Computed values

At the r²SCAN+rVV10 level, Ba2BiTaO6 [C2/m] (remark: doubtful) shows a hole effective mass (harmonic mean over directions) of 0.426 mₑ.